DFT results

- Ru(0001) slab carrying a complete H adlayer in the fcc hollows, reaction Hf(NEtMe)4 → Hf(NEtMe)3* + NEtMe* (Hf(NEtMe)4 = tetrakis(ethylmethylamido)hafnium), 1.01 nm² surface unit cell: RPBE//r2SCAN+rVV10 (remark: r2SCAN+rVV10 missed its lab check on barriers; a lower path may exist; crowded by its periodic images) reaction barrier from the adsorbed state 2.53 eV, apparent barrier (transition state vs. separated reactants) 3.43 eV
- amorphous HfO2 with 6.7 OH per nm², HfCl4 adsorbed on a full inhibitor layer of 1,2,4-triazole (bound by triazole + OH* → C2H2N3* + H2O; 4.2 per nm²), 1.19 nm² cell, gas at 10 Pa: transition-state theory on r2SCAN+rVV10 (remark: not checked against measurements; one patch of a glass that a learned potential made; with estimated vibrations) log10 θeq of the intact molecule at 250 °C, neglecting reactions -0.8
- amorphous InGaZnO4 with 6.9 OH per nm², reaction [C6H5N]H* + Ru(EtCp)2 → [C6H5N]Ru(EtCp)* + EtCpH (Ru(EtCp)2 = bis(ethylcyclopentadienyl)ruthenium) at a full inhibitor layer of aniline (bound by aniline + OH* → C6H6N* + H2O; 4.3 per nm²), 1.16 nm² cell, gas at 10 Pa: transition-state theory on optB88-vdW//r2SCAN+rVV10 (remark: not checked against measurements; from a constrained structure, not a true saddle; its electronic state is in doubt; one patch of a glass that a learned potential made; the slab has a lower form; with estimated vibrations) log10 of the first-order rate constant for reaction of the adsorbed species, in s⁻¹, at 250 °C -45.3
- amorphous Si3N4 with 4.3 NH2 and 4.3 NH per nm², tetrakis(dimethylamido)hafnium adsorbed on a full inhibitor layer of pinacolborane (bound by HBpin + H* → BC6H12O2* + H2; 1.7 per nm²), less one molecule per cell,, 1.16 nm² cell: transition-state theory on optB88-vdW//r2SCAN+rVV10 (remark: not checked against measurements; crowded by its periodic images; one patch of a glass that a learned potential made; the slab has a lower form; with estimated vibrations) activation energy for molecular desorption from the Arrhenius equation at 250 °C 1.40 eV, base-10 logarithm of the rate constant for desorption of the intact molecule in s⁻¹ at 150 °C 8.1, base-10 logarithm of the rate constant for desorption of the intact molecule in s⁻¹ at 250 °C 11.3
- bare W(110), reaction C4H9S* + H2 → BuSH + H* at a full inhibitor layer of butanethiol (bound by BuSH → C4H9S* + ½ H2; 6.1 per nm²), 1.48 nm² cell: rev-vdW-DF2//r2SCAN+rVV10 (remark: r2SCAN+rVV10 missed its lab check on layers' densities and losses) reaction energy with the products still adsorbed, referenced to the separated reactants 0.71 eV, reaction energy from the separated reactants to the separated products 2.11 eV, ΔE_des (gaseous product) 1.40 eV
- amorphous SiO₂ with 4.1 OH/nm², bis(ethylcyclopentadienyl)ruthenium adsorbed on a full inhibitor layer of phenol (bound by phenol + OH* → C6H5O* + H2O; 4.1 per nm²), less one molecule per cell,, 1.45 nm² surface unit cell: ωB97M-V//r2SCAN+rVV10 (remark: not checked against measurements; one patch of a glass that a learned potential made; the slab has a lower form) molecular adsorption energy, E(surface + molecule) − E(surface) − E(molecule) -1.08 eV
- clean (111) facet of Pt, MoCl5 adsorbed on a full inhibitor layer of butanethiol (bound by BuSH → C4H9S* + ½ H2; 5.4 per nm²), 1.67 nm² surface unit cell: r2SCAN+rVV10 (remark: not checked against measurements; the adsorbed precursor is ionized, so this holds only at about one per cell) molecular adsorption energy, E(surface + molecule) − E(surface) − E(molecule) -1.43 eV
- Cl-terminated Si(100)-(2×1), one Cl per surface dimer atom, bis(cyclopentadienyl)ruthenium adsorbed, 1.18 nm² surface unit cell: transition-state theory on r2SCAN+rVV10 (remark: not checked against measurements) activation energy for molecular desorption from the Arrhenius equation at 250 °C 0.46 eV, lg(A/s⁻¹) for desorption of the undissociated molecule, T = 250 °C 16.4, base-10 logarithm of the rate constant for desorption of the intact molecule in s⁻¹ at 150 °C 10.9, base-10 logarithm of the rate constant for desorption of the intact molecule in s⁻¹ at 250 °C 12.0, base-10 logarithm of the rate constant for desorption of the intact molecule in s⁻¹ at 350 °C 12.7
- clean (111) facet of Cu, reaction Ir(MeCp)(chd) → C12H14Ir* + H* (by C-H scission; Ir(MeCp)(chd) = (1,3-cyclohexadiene)(methylcyclopentadienyl)iridium), 0.88 nm² supercell, gas pressure 10 Pa: transition-state theory on rev-vdW-DF2//r2SCAN+rVV10 (remark: this method missed its lab check on sticking probabilities; with estimated vibrations) Arrhenius activation energy of the surface reaction starting from the adsorbed state at 250 °C 0.94 eV, log10 of the first-order rate constant for reaction of the adsorbed species, in s⁻¹, at 250 °C 3.4, log10 of the rate constant of the reverse reaction in s⁻¹ at 250 °C 5.9, log10 of the probability of reaction per gas-surface collision at 250 °C -8.3
- bare TiN(100), Mo(CO)6 adsorbed on a full inhibitor layer of trimethoxy(propyl)silane (bound by Si(nPr)(OMe)3 → SiC5H13O2* + CH3O*; 1.7 per nm²), 1.78 nm² cell: r2SCAN+rVV10 shortest distance from the molecule's O to the surface's Ti 2.25 angstrom, h(Mo) of the precursor above the uppermost heavy atom of the unperturbed layer 0.8 angstrom, net Bader charge on the adsorbed molecule -0.37 e
- hydroxyl-covered wurtzite ZnO(0001) (bridging OH coverage 5.6 nm⁻²), MoO2Cl2 adsorbed on a full inhibitor layer of (dimethylamino)trimethylsilane (bound by SiMe3(NMe2) + H* → SiC3H9* + C2H7N; 2.8 per nm²), less one molecule per cell,, 1.44 nm² supercell, gas pressure 10 Pa: transition-state theory on HSE06-D3(BJ)//r2SCAN+rVV10 (remark: not checked against measurements; the polar slab has an unscreened field; with estimated vibrations) log10 θeq of the intact molecule at 400 °C, neglecting reactions 0.0
- clean (110) facet of Mo, reaction Hf(MeCp)2Me2 → HfC12H13* + H* + CH3* + CH3* (in which further bonds part too; Hf(MeCp)2Me2 = dimethylbis(methylcyclopentadienyl)hafnium), 1.12 nm² supercell, gas pressure 10 Pa: transition-state theory on rev-vdW-DF2//r2SCAN+rVV10 (remark: this method missed its lab check on sticking probabilities; a higher saddle may lie on the way; crowded by its periodic images; other bonds change too; the adsorbed molecule has a nearly broken bond) log10(r_net / s⁻¹) per site at 150 °C, competing reactions neglected 4.1, log10(r_net / s⁻¹) per site at 250 °C, competing reactions neglected 4.1, log10(r_net / s⁻¹) per site at 350 °C, competing reactions neglected 4.0, log10(r_net / s⁻¹) per site at 450 °C, competing reactions neglected 4.0